Crystal  Case  Functional  Remark  log10 relative uptake rate (bare Ge vs. SiO2, 400 °C, lower limit)  log10 relative uptake rate (bare Ge vs. SiO2, 500 °C, lower limit)  log10 relative uptake rate (bare Ge vs. SiO2, 600 °C, lower limit)  log₁₀ of the bare Ge to SiO2 uptake-rate ratio at 400 °C (upper limit)  log₁₀ of the bare Ge to SiO2 uptake-rate ratio at 500 °C (upper limit)  log₁₀ of the bare Ge to SiO2 uptake-rate ratio at 600 °C (upper limit)
bare Ge(100)-p(2x2) slab with buckled dimers compared with an amorphous SiO2 slab terminated by 4.1 OH per nm²  initial uptake of Ge2H6 with no inhibitor, p_precursor = 10 Pa  transition-state theory on optB88-vdW//r2SCAN+rVV10 (no better than guessing on published processes)  r2SCAN+rVV10 missed its lab check on sticking probabilities; first steps on ideal surfaces, not a film's selectivity; one patch of a glass that a learned potential made; the limits are for a further step that takes 1 s or no time; the slab has a lower form; this approach missed its lab check on selectivity; uptake on bare Ge may be too low  6.0  3.8  2.1  9.4  8.5  7.8